Relaxed structures from a DFT study of the etch step (*Ge)(*Si)SiCl2 + HCl(g) → (*Ge)SiCl3 + *SiH (HCl breaking the Si-Si back bond; once the site has reacted with 1 HCl) on Si0.5Ge0.5(100)-(2×1), with one Cl on each dimer atom

They can include metastable forms, forms that only their symmetry keeps from distorting, and reference structures, such as a clean host or a free molecule. Many lattices were held, and may come from another functional. Learned potentials proposed many of the starting structures, and made any amorphous part.

A slab (10 Cl, 28 Ge, 18 H and 28 Si atoms), relaxed in r2SCAN+rVV10 with the first 32 atoms held:
84
Lattice="11.0667 0 0 0 11.0667 0 0 0 27.5" pbc="T T F"
H 3.596 0.844 6.008
H 9.13 0.837 6.005
H 4.705 1.918 6.013
H 10.255 1.961 6.027
H 0.814 3.578 6.035
H 6.37 3.603 6.013
H 1.926 4.693 6.019
H 7.489 4.716 6.039
H 9.122 6.337 6.039
H 3.593 6.367 6
H 4.722 7.495 6.027
H 10.248 7.492 6.04
H 0.82 9.111 6.042
H 6.348 9.117 6.04
H 1.931 10.231 6.012
H 7.464 10.232 6.009
Ge 2.767 0 6.954
Ge 8.3 0 6.954
Si 0 2.767 6.954
Ge 5.533 2.767 6.954
Ge 2.767 5.533 6.954
Si 8.3 5.533 6.954
Si 0 8.3 6.954
Si 5.533 8.3 6.954
Si 1.383 1.383 8.337
Ge 6.917 1.383 8.337
Si 4.15 4.15 8.337
Ge 9.683 4.15 8.337
Si 1.383 6.917 8.337
Si 6.917 6.917 8.337
Ge 4.15 9.683 8.337
Ge 9.683 9.683 8.337
Si 2.735 2.811 9.663
Si 0.047 5.52 9.697
Ge 5.533 5.535 9.732
Ge 2.757 8.278 9.746
Si 8.256 8.283 9.676
Si 5.533 11.06 9.71
Ge 0.005 0.041 9.757
Ge 8.327 2.748 9.785
Ge 4.123 1.409 11.013
Ge 9.645 6.88 11.008
Si 1.397 4.155 11.098
Si 6.935 4.163 11.084
Ge 6.86 9.623 11.119
Si 1.402 9.703 11.068
Si 9.714 1.4 11.21
Ge 4.157 6.916 11.239
Ge 5.553 2.793 12.431
Si 8.267 5.519 12.422
Ge 11.056 8.307 12.368
Si 2.771 11.065 12.377
Si 0.082 2.785 12.499
Ge 8.308 10.997 12.527
Ge 2.731 5.493 12.647
Si 5.519 8.305 12.667
Si 1.436 1.336 13.784
Ge 9.759 4.23 13.825
Si 9.733 9.625 13.847
Ge 6.823 1.284 13.881
Si 6.967 6.843 13.893
Si 4.05 9.767 13.879
Ge 4.232 4.099 14.021
Ge 1.296 7.003 13.975
Ge 8.08 2.979 15.041
H 6.966 4.095 15.017
Si 0.363 10.72 14.999
Ge 3.256 2.164 15.148
Ge 8.819 7.789 15.101
Ge 2.103 9.025 15.121
Si 4.994 0.414 15.156
Si 10.557 6.042 15.184
Si 5.615 5.562 15.357
Cl 4.247 7.009 15.942
Cl 10.884 0.225 16.879
Cl 8.497 2.584 17.11
Cl 10.988 5.52 17.107
Cl 8.283 8.369 17.13
Cl 5.496 10.96 17.062
Cl 2.683 2.658 17.177
Cl 6.253 5.062 17.246
Cl 2.279 8.917 17.287
H 6.095 7.953 18.41
Cl 5.436 8.168 19.49

A slab (10 Cl, 28 Ge, 18 H and 28 Si atoms), relaxed in r2SCAN+rVV10 with the first 32 atoms held:
84
Lattice="11.0667 0 0 0 11.0667 0 0 0 27.5" pbc="T T F"
H 3.596 0.844 6.008
H 9.13 0.837 6.005
H 4.705 1.918 6.013
H 10.255 1.961 6.027
H 0.814 3.578 6.035
H 6.37 3.603 6.013
H 1.926 4.693 6.019
H 7.489 4.716 6.039
H 9.122 6.337 6.039
H 3.593 6.367 6
H 4.722 7.495 6.027
H 10.248 7.492 6.04
H 0.82 9.111 6.042
H 6.348 9.117 6.04
H 1.931 10.231 6.012
H 7.464 10.232 6.009
Ge 2.767 0 6.954
Ge 8.3 0 6.954
Si 0 2.767 6.954
Ge 5.533 2.767 6.954
Ge 2.767 5.533 6.954
Si 8.3 5.533 6.954
Si 0 8.3 6.954
Si 5.533 8.3 6.954
Si 1.383 1.383 8.337
Ge 6.917 1.383 8.337
Si 4.15 4.15 8.337
Ge 9.683 4.15 8.337
Si 1.383 6.917 8.337
Si 6.917 6.917 8.337
Ge 4.15 9.683 8.337
Ge 9.683 9.683 8.337
Si 2.736 2.806 9.665
Si 0.033 5.525 9.705
Ge 5.537 5.533 9.726
Ge 2.751 8.279 9.735
Si 8.258 8.283 9.678
Si 5.535 11.064 9.715
Ge 0.01 0.034 9.76
Ge 8.33 2.745 9.786
Ge 4.134 1.418 11.026
Ge 9.628 6.886 11.036
Si 1.388 4.154 11.088
Si 6.937 4.165 11.081
Ge 6.867 9.621 11.119
Si 1.412 9.697 11.074
Si 9.718 1.391 11.21
Ge 4.135 6.904 11.213
Ge 5.55 2.83 12.447
Ge 0.016 8.282 12.385
Si 2.793 11.053 12.382
Si 0.082 2.78 12.495
Si 8.234 5.524 12.46
Ge 8.302 11.005 12.539
Ge 2.754 5.447 12.631
Si 5.495 8.299 12.631
Si 1.476 1.353 13.766
Ge 9.727 4.2 13.822
Si 9.816 9.688 13.83
Ge 6.842 1.324 13.875
Si 6.674 6.654 13.89
Si 4.094 9.767 13.896
Ge 1.366 6.979 13.981
Ge 4.288 4.18 14.088
H 7.655 7.55 14.802
Si 0.459 10.731 15
Si 5.017 0.459 15.139
Ge 3.281 2.195 15.121
Ge 8.044 3.015 15.09
H 6.979 4.13 15.118
Ge 2.176 8.997 15.141
Si 10.657 5.938 15.184
Ge 9.224 7.912 15.321
Si 5.153 5.915 15.717
Cl 5.371 7.974 16.289
Cl 3.146 5.788 16.423
Cl 10.927 0.22 16.867
Cl 5.556 0.1 17.078
Cl 8.517 2.561 17.142
Cl 10.968 5.349 17.11
Cl 2.667 2.434 17.184
Cl 6.169 5.035 17.266
Cl 2.333 8.888 17.301
Cl 8.761 8.393 17.355

A slab (10 Cl, 28 Ge, 18 H and 28 Si atoms), relaxed in r2SCAN+rVV10 with the first 32 atoms held:
84
Lattice="11.0667 0 0 0 11.0667 0 0 0 27.5" pbc="T T F"
H 3.596 0.844 6.008
H 9.13 0.837 6.005
H 4.705 1.918 6.013
H 10.255 1.961 6.027
H 0.814 3.578 6.035
H 6.37 3.603 6.013
H 1.926 4.693 6.019
H 7.489 4.716 6.039
H 9.122 6.337 6.039
H 3.593 6.367 6
H 4.722 7.495 6.027
H 10.248 7.492 6.04
H 0.82 9.111 6.042
H 6.348 9.117 6.04
H 1.931 10.231 6.012
H 7.464 10.232 6.009
Ge 2.767 0 6.954
Ge 8.3 0 6.954
Si 0 2.767 6.954
Ge 5.533 2.767 6.954
Ge 2.767 5.533 6.954
Si 8.3 5.533 6.954
Si 0 8.3 6.954
Si 5.533 8.3 6.954
Si 1.383 1.383 8.337
Ge 6.917 1.383 8.337
Si 4.15 4.15 8.337
Ge 9.683 4.15 8.337
Si 1.383 6.917 8.337
Si 6.917 6.917 8.337
Ge 4.15 9.683 8.337
Ge 9.683 9.683 8.337
Si 5.526 0.024 9.72
Si 2.74 2.807 9.679
Si 0.071 5.504 9.685
Ge 5.525 5.53 9.727
Ge 2.754 8.264 9.734
Si 8.262 8.294 9.674
Ge 0.004 0.037 9.759
Ge 8.314 2.746 9.788
Ge 9.695 6.888 10.96
Ge 4.131 1.443 11.074
Si 1.387 4.128 11.121
Si 6.922 4.172 11.088
Si 1.41 9.686 11.054
Ge 6.883 9.677 11.104
Si 9.711 1.405 11.205
Ge 4.129 6.888 11.232
Si 8.321 5.533 12.33
Ge 0.01 8.289 12.37
Si 2.765 11.035 12.373
Si 0.059 2.759 12.531
Ge 5.555 2.86 12.538
Si 5.513 8.33 12.559
Ge 8.315 11.047 12.561
Ge 2.701 5.466 12.686
Si 6.977 6.888 13.683
Si 1.375 1.231 13.789
Ge 9.698 4.214 13.824
Si 9.725 9.595 13.821
Si 4.089 9.733 13.839
Ge 6.852 1.355 13.953
Ge 1.264 6.951 14.019
Ge 4.115 4.081 14.168
H 6.151 5.845 14.328
Ge 8.732 7.796 15.034
Si 0.386 10.572 15.031
Si 5.018 0.376 15.13
Ge 3.181 2.007 15.142
Ge 2.202 8.924 15.115
Ge 8.034 3.074 15.179
Si 10.434 6.052 15.169
H 7.025 4.202 15.472
Si 4.492 5.094 16.343
Cl 5.376 6.907 16.632
Cl 2.556 5.349 16.914
Cl 10.881 10.945 16.95
Cl 5.535 10.919 17.036
Cl 8.73 2.445 17.12
Cl 8.272 8.435 17.054
Cl 2.472 2.014 17.195
Cl 10.501 5.583 17.161
Cl 2.568 8.772 17.245
Cl 5.383 3.785 17.622

A slab (10 Cl, 28 Ge, 18 H and 28 Si atoms), relaxed in r2SCAN+rVV10 with the first 32 atoms held:
84
Lattice="11.0667 0 0 0 11.0667 0 0 0 27.5" pbc="T T F"
H 3.596 0.844 6.008
H 9.13 0.837 6.005
H 4.705 1.918 6.013
H 10.255 1.961 6.027
H 0.814 3.578 6.035
H 6.37 3.603 6.013
H 1.926 4.693 6.019
H 7.489 4.716 6.039
H 9.122 6.337 6.039
H 3.593 6.367 6
H 4.722 7.495 6.027
H 10.248 7.492 6.04
H 0.82 9.111 6.042
H 6.348 9.117 6.04
H 1.931 10.231 6.012
H 7.464 10.232 6.009
Ge 2.767 0 6.954
Ge 8.3 0 6.954
Si 0 2.767 6.954
Ge 5.533 2.767 6.954
Ge 2.767 5.533 6.954
Si 8.3 5.533 6.954
Si 0 8.3 6.954
Si 5.533 8.3 6.954
Si 1.383 1.383 8.337
Ge 6.917 1.383 8.337
Si 4.15 4.15 8.337
Ge 9.683 4.15 8.337
Si 1.383 6.917 8.337
Si 6.917 6.917 8.337
Ge 4.15 9.683 8.337
Ge 9.683 9.683 8.337
Si 2.736 2.809 9.663
Si 0.045 5.522 9.698
Ge 5.535 5.534 9.731
Ge 2.756 8.278 9.745
Si 8.256 8.284 9.677
Si 5.535 11.057 9.71
Ge 0.005 0.04 9.757
Ge 8.329 2.745 9.785
Ge 4.124 1.405 11.012
Ge 9.644 6.883 11.01
Si 1.399 4.156 11.097
Si 6.939 4.162 11.081
Ge 6.865 9.625 11.124
Si 1.402 9.702 11.068
Si 9.717 1.4 11.21
Ge 4.16 6.918 11.236
Ge 5.555 2.791 12.425
Si 8.265 5.518 12.421
Ge 11.055 8.31 12.37
Si 2.771 11.063 12.378
Si 0.087 2.785 12.499
Ge 8.314 10.999 12.533
Ge 2.738 5.493 12.644
Si 5.524 8.301 12.668
Si 1.438 1.334 13.787
Ge 9.763 4.233 13.82
Ge 6.823 1.287 13.879
Si 6.974 6.843 13.896
Si 9.735 9.623 13.854
Si 4.058 9.768 13.878
Ge 4.235 4.094 14.016
Ge 1.298 7.002 13.97
Ge 8.087 2.979 15.036
H 6.977 4.104 15.012
Si 0.366 10.718 15.004
Ge 3.257 2.165 15.149
Ge 8.818 7.791 15.115
Ge 2.11 9.025 15.115
Si 4.997 0.416 15.158
Si 10.558 6.045 15.181
Si 5.631 5.541 15.357
Cl 4.234 6.98 15.938
Cl 10.893 0.207 16.89
Cl 8.507 2.584 17.104
Cl 10.998 5.514 17.101
Cl 8.227 8.334 17.125
Cl 5.505 10.953 17.061
Cl 2.685 2.658 17.178
Cl 6.24 5.041 17.251
Cl 2.298 8.915 17.29
H 4.877 7.943 18.349
Cl 5.355 8.197 19.512

A slab (10 Cl, 28 Ge, 18 H and 28 Si atoms), relaxed in r2SCAN+rVV10 with the first 32 atoms held:
84
Lattice="11.0667 0 0 0 11.0667 0 0 0 27.5" pbc="T T F"
H 3.596 0.844 6.008
H 9.13 0.837 6.005
H 4.705 1.918 6.013
H 10.255 1.961 6.027
H 0.814 3.578 6.035
H 6.37 3.603 6.013
H 1.926 4.693 6.019
H 7.489 4.716 6.039
H 9.122 6.337 6.039
H 3.593 6.367 6
H 4.722 7.495 6.027
H 10.248 7.492 6.04
H 0.82 9.111 6.042
H 6.348 9.117 6.04
H 1.931 10.231 6.012
H 7.464 10.232 6.009
Ge 2.767 0 6.954
Ge 8.3 0 6.954
Si 0 2.767 6.954
Ge 5.533 2.767 6.954
Ge 2.767 5.533 6.954
Si 8.3 5.533 6.954
Si 0 8.3 6.954
Si 5.533 8.3 6.954
Si 1.383 1.383 8.337
Ge 6.917 1.383 8.337
Si 4.15 4.15 8.337
Ge 9.683 4.15 8.337
Si 1.383 6.917 8.337
Si 6.917 6.917 8.337
Ge 4.15 9.683 8.337
Ge 9.683 9.683 8.337
Si 2.736 2.809 9.664
Si 0.045 5.522 9.698
Ge 5.534 5.535 9.73
Ge 2.756 8.278 9.745
Si 8.256 8.284 9.677
Si 5.535 11.057 9.71
Ge 0.005 0.04 9.757
Ge 8.328 2.746 9.785
Ge 4.123 1.403 11.012
Ge 9.644 6.883 11.01
Si 1.398 4.156 11.097
Si 6.937 4.162 11.08
Ge 6.864 9.624 11.123
Si 1.4 9.701 11.069
Si 9.716 1.399 11.211
Ge 4.158 6.917 11.237
Ge 5.554 2.791 12.425
Si 8.265 5.518 12.419
Ge 11.054 8.308 12.372
Si 2.771 11.061 12.378
Si 0.085 2.785 12.499
Ge 8.312 10.999 12.533
Ge 2.733 5.493 12.644
Si 5.521 8.303 12.666
Si 1.437 1.333 13.787
Ge 9.76 4.232 13.821
Ge 6.821 1.286 13.879
Si 6.972 6.845 13.892
Si 9.734 9.623 13.855
Si 4.054 9.765 13.879
Ge 4.229 4.091 14.015
Ge 1.298 7.003 13.973
Ge 8.082 2.979 15.035
H 6.97 4.103 15.011
Si 0.365 10.717 15.005
Ge 3.257 2.16 15.15
Ge 8.817 7.789 15.113
Ge 2.107 9.023 15.121
Si 4.997 0.411 15.157
Si 10.557 6.043 15.182
Si 5.616 5.553 15.345
Cl 4.24 6.988 15.947
Cl 10.889 0.212 16.889
Cl 8.495 2.583 17.106
Cl 10.993 5.512 17.103
Cl 8.24 8.333 17.132
Cl 5.508 10.941 17.055
Cl 2.691 2.658 17.181
Cl 6.248 5.044 17.245
Cl 2.292 8.905 17.287
H 5.674 7.245 18.578
Cl 5.395 8.074 19.516

A slab (10 Cl, 28 Ge, 18 H and 28 Si atoms), relaxed in r2SCAN+rVV10 with the first 32 atoms held:
84
Lattice="11.0667 0 0 0 11.0667 0 0 0 27.5" pbc="T T F"
H 3.596 0.844 6.008
H 9.13 0.837 6.006
H 4.704 1.918 6.013
H 10.255 1.961 6.027
H 0.814 3.578 6.035
H 6.37 3.603 6.013
H 1.926 4.693 6.019
H 7.489 4.716 6.039
H 9.122 6.337 6.039
H 3.593 6.368 6
H 4.722 7.494 6.027
H 10.248 7.492 6.04
H 0.82 9.111 6.042
H 6.348 9.117 6.04
H 1.931 10.231 6.012
H 7.464 10.232 6.009
Ge 2.767 0 6.954
Ge 8.3 0 6.954
Si 0 2.767 6.954
Ge 5.533 2.767 6.954
Ge 2.767 5.533 6.954
Si 8.3 5.533 6.954
Si 0 8.3 6.954
Si 5.533 8.3 6.954
Si 1.383 1.383 8.337
Ge 6.917 1.383 8.337
Si 4.15 4.15 8.337
Ge 9.683 4.15 8.337
Si 1.383 6.917 8.337
Si 6.917 6.917 8.337
Ge 4.15 9.683 8.337
Ge 9.683 9.683 8.337
Si 5.525 0.024 9.72
Si 2.741 2.805 9.678
Si 0.072 5.502 9.686
Ge 5.526 5.53 9.726
Ge 2.755 8.261 9.736
Si 8.264 8.294 9.675
Ge 0.003 0.037 9.76
Ge 8.314 2.745 9.788
Ge 9.698 6.89 10.96
Ge 4.132 1.444 11.076
Si 1.392 4.126 11.122
Si 6.924 4.173 11.09
Si 1.411 9.685 11.054
Ge 6.888 9.682 11.104
Si 9.712 1.405 11.206
Ge 4.134 6.889 11.235
Si 8.324 5.534 12.333
Ge 0.013 8.289 12.372
Si 2.766 11.033 12.374
Si 0.061 2.758 12.53
Ge 5.556 2.861 12.54
Si 5.52 8.334 12.558
Ge 8.318 11.05 12.568
Ge 2.705 5.464 12.687
Si 6.975 6.886 13.685
Si 1.37 1.224 13.79
Ge 9.703 4.214 13.825
Si 9.726 9.592 13.825
Si 4.095 9.734 13.84
Ge 6.853 1.359 13.96
Ge 1.266 6.948 14.018
Ge 4.113 4.074 14.172
H 6.134 5.849 14.32
Ge 8.731 7.792 15.038
Si 0.39 10.56 15.039
Si 5.018 0.377 15.134
Ge 3.173 1.999 15.144
Ge 2.213 8.916 15.114
Ge 8.041 3.079 15.183
Si 10.438 6.051 15.173
H 7.042 4.212 15.493
Si 4.504 5.057 16.358
Cl 5.421 6.846 16.677
Cl 2.572 5.332 16.932
Cl 5.533 10.916 17.04
Cl 10.899 10.916 16.965
Cl 8.752 2.429 17.113
Cl 8.268 8.445 17.054
Cl 2.454 1.997 17.195
Cl 10.512 5.584 17.165
Cl 2.593 8.752 17.241
Cl 5.378 3.711 17.612
